Simulation summary

[r2SCAN + Kubo-Greenwood on PBEsol geometries] amorphous Ir65Al35, melt-quenched, atoms at rest (remark: this method missed its lab check on glasses; a learned potential made the glass): zero-temperature resistivity = 176 μΩ·cm
[r2SCAN + Kubo-Greenwood on PBEsol geometries] moly disilicide (MoSi₂) (I4/mmm, No. 139), randomly distributed substitutional P on Si sites, 5.8 per 100 lattice sites, or 9% of the Si sites, atoms at rest, averaged over directions (remark: not checked against measurements; over 15% unsure, as the sampled cells differ; the extrapolation to zero broadening is over 20% unsure; the cells have too few levels near the Fermi level for a sure extrapolation; the host has few or slow carriers, so it may be off severalfold): ρ_0 = 47.2 μΩ·cm, concentration-normalised residual resistivity of the defects = 8.1 μΩ cm per % of sites
[PBEsol + Kubo-Greenwood] titanium disilicide (TiSi₂) (Fddd, No. 70), randomly distributed H interstitials, 6.2 per 100 lattice sites, atoms at rest, averaged over directions (remark: not checked against measurements; the extrapolation to zero broadening is over 20% unsure; may be somewhat high, as the method gives the perfect crystal a resistivity too): ρ_0 = 8.3 μΩ·cm, concentration-normalised residual resistivity of the defects = 1.3 μΩ cm per % of sites
[PBEsol + Kubo-Greenwood] Al₂Ti (Cmmm, No. 65), atomic site-swapping disorder, long-range order parameter -0.01, where 1 is ordered and 0 random, atoms at rest, averaged over directions (remark: not checked against measurements; run without spin, though such a defect may be magnetic): ρ_0 = 145 μΩ·cm
[PBEsol + Kubo-Greenwood] amorphous-phase Ni₂Si, melt-quenched, atoms at rest (remark: the same calculation in r2SCAN missed its lab check on glasses; a learned potential made the glass): zero-temperature resistivity = 123 μΩ·cm
[r2SCAN + Kubo-Greenwood on PBEsol geometries] amorphous-phase Mo₈₀P₂₀, melt-quenched, atoms at rest (remark: this method missed its lab check on glasses; a learned potential made the glass): zero-temperature resistivity = 131 μΩ·cm
[LDA + Kubo-Greenwood on PBEsol geometries] NiSi (Pnma), randomly placed Pt atoms on Ni sites, 12.0 per 100 lattice sites, or 24% of the Ni sites, atoms at rest, averaged over directions (remark: not checked against measurements): ρ_0 = 22.2 μΩ·cm, concentration-normalised residual resistivity of the defects = 1.9 μΩ cm per % of sites
[PBEsol + Kubo-Greenwood] CuAl (C2/m, No. 12), randomly distributed substitutional Al on Cu sites, 12.0 per 100 lattice sites, or 24% of the Cu sites, atoms at rest, averaged over directions (remark: not checked against measurements): ρ_0 = 42.5 μΩ·cm, concentration-normalised residual resistivity of the defects = 3.5 μΩ cm per % of sites
[LDA + Kubo-Greenwood on PBEsol geometries] RuAl (Pm-3m), randomly placed Al vacancies, 11.8 per 100 lattice sites, or 24% of the Al sites, atoms at rest, averaged over directions (remark: not checked against measurements; run without spin, though such a defect may be magnetic): ρ_0 = 74.7 μΩ·cm, concentration-normalised residual resistivity of the defects = 6.3 μΩ cm per % of sites
[LDA + Kubo-Greenwood on PBEsol geometries] Mo (Im-3m), randomly placed interstitial H atoms, 6.0 per 100 lattice sites, atoms at rest, averaged over directions (remark: not checked against measurements): ρ_0 = 4.7 μΩ·cm, concentration-normalised residual resistivity of the defects = 0.78 μΩ cm per % of sites
[r2SCAN + Kubo-Greenwood on PBEsol geometries] IrAl (Pm3̄m, No. 221), random vacancies on the Ir sublattice, 6.1 per 100 lattice sites, or 12% of the Ir sites, atoms at rest, averaged over directions (remark: not checked against measurements; over 15% unsure, as the sampled cells differ; spin-orbit coupling, which is left out, would probably raise it): ρ_0 = 71.1 μΩ·cm, concentration-normalised residual resistivity of the defects = 12 μΩ cm per % of sites
[PBEsol + Kubo-Greenwood] tantalum heminitride (Ta₂N) (P3̄m1, No. 164), randomly distributed substitutional H on N sites, 3.0 per 100 lattice sites, or 9% of the N sites, atoms at rest, averaged over directions (remark: not checked against measurements): ρ_0 = 38.6 μΩ·cm, concentration-normalised residual resistivity of the defects = 13 μΩ cm per % of sites
[r2SCAN + Kubo-Greenwood on PBEsol geometries] ZrSi (Cmcm), randomly placed Zr atoms on Si sites, 6.2 per 100 lattice sites, or 12% of the Si sites, atoms at rest, averaged over directions (remark: not checked against measurements): ρ_0 = 172 μΩ·cm, concentration-normalised residual resistivity of the defects = 28 μΩ cm per % of sites
[r2SCAN + Kubo-Greenwood on PBEsol geometries] tantalum(III) nitride (TaN) (Fm3̄m, No. 225), random vacancies on the N sublattice, 12.0 per 100 lattice sites, or 24% of the N sites, atoms at rest, averaged over directions (remark: not checked against measurements; the perfect host distorts too; part may come from the host's own distortion): ρ_0 = 162 μΩ·cm, concentration-normalised residual resistivity of the defects = 13 μΩ cm per % of sites
[LDA + Kubo-Greenwood on PBEsol geometries] pentamolybdenum trisilicide (Mo₅Si₃) (I4/mcm, No. 140), random vacancies on the Si sublattice, 6.2 per 100 lattice sites, or 17% of the Si sites, atoms at rest, averaged over directions (remark: not checked against measurements; may be somewhat high, as the method gives the perfect crystal a resistivity too): ρ_0 = 91.0 μΩ·cm, concentration-normalised residual resistivity of the defects = 15 μΩ cm per % of sites
[PBEsol + Kubo-Greenwood] metallic rhodium (Rh) (Fm3̄m, No. 225), randomly distributed B interstitials, 5.8 per 100 lattice sites, atoms at rest, averaged over directions (remark: not checked against measurements): ρ_0 = 8.5 μΩ·cm, concentration-normalised residual resistivity of the defects = 1.5 μΩ cm per % of sites